{"formula": "Ba2AgSb2", "sg": "C2/m", "xc": "r²SCAN+rVV10", "interband transition threshold [eV]": 0.87, "solar-weighted absorptance of an optically thick sample [%]": 60, "VLT (10 nm film) [%]": 29, "spectral extent of optical hyperbolicity [eV]": 0.00, "average interband ε₂ between 800 and 2500 nm": 3.1}
{"formula": "Ag2YF6", "sg": "Immm", "xc": "DFT (r2SCAN)", "interband transition threshold [eV]": 0.47, "solar-weighted absorptance of an optically thick sample [%]": 89, "VLT (10 nm film) [%]": 98, "spectral extent of optical hyperbolicity [eV]": 0.76, "average interband ε₂ between 800 and 2500 nm": 0.53}
{"formula": "InBi3Ag4S8", "sg": "R-3m", "xc": "DFT (r2SCAN)", "interband transition threshold [eV]": 1.65, "solar-weighted absorptance of an optically thick sample [%]": 57, "VLT (10 nm film) [%]": 26, "spectral extent of optical hyperbolicity [eV]": 0.00, "average interband ε₂ between 800 and 2500 nm": 0.12}
{"formula": "ordered Ba0.5Ca0.5B6", "sg": "Fm-3m", "xc": "DFT (r2SCAN)", "interband transition threshold [eV]": 2.09, "solar-weighted absorptance of an optically thick sample [%]": 71, "VLT (10 nm film) [%]": 58, "average interband ε₂ between 800 and 2500 nm": 0.02}
{"formula": "Si2Se", "sg": "Cmcm", "xc": "r²SCAN+rVV10", "interband transition threshold [eV]": 1.55, "solar-weighted absorptance of an optically thick sample [%]": 70, "VLT (10 nm film) [%]": 62, "spectral extent of optical hyperbolicity [eV]": 0.00, "average interband ε₂ between 800 and 2500 nm": 0.28}
{"formula": "SnLiN", "sg": "C2/m", "xc": "r²SCAN+rVV10", "interband transition threshold [eV]": 0.55, "solar-weighted absorptance of an optically thick sample [%]": 67, "VLT (10 nm film) [%]": 48, "spectral extent of optical hyperbolicity [eV]": 0.00, "average interband ε₂ between 800 and 2500 nm": 4.9}
{"formula": "TlSe-type In0.5Ga0.5Se", "xc": "r²SCAN+rVV10", "interband transition threshold [eV]": 1.51, "solar-weighted absorptance of an optically thick sample [%]": 65, "VLT (10 nm film) [%]": 40, "spectral extent of optical hyperbolicity [eV]": 0.00, "average interband ε₂ between 800 and 2500 nm": 0.17}
{"formula": "TaCuCa2O6", "sg": "P21/m", "xc": "DFT (r2SCAN)", "interband transition threshold [eV]": 0.40, "solar-weighted absorptance of an optically thick sample [%]": 76, "VLT (10 nm film) [%]": 69, "spectral extent of optical hyperbolicity [eV]": 0.00, "average interband ε₂ between 800 and 2500 nm": 6.2}
{"formula": "ScYCSe", "sg": "P-3m1", "xc": "DFT (r2SCAN)", "interband transition threshold [eV]": 0.61, "solar-weighted absorptance of an optically thick sample [%]": 64, "VLT (10 nm film) [%]": 36, "spectral extent of optical hyperbolicity [eV]": 0.00, "average interband ε₂ between 800 and 2500 nm": 4.2}